First-principles data

Compound & Space group & Functional & Result \\
\hline
Hf₂Pt₂S₆TeSe & P1, #1 & r²SCAN+D3(BJ) & hole effective mass mh* harmonically averaged over directions 0.773 m_0 \\
GaSCl & P2₁/m, #11 & r²SCAN+D3(BJ) & V/N 24 Å3/atom \\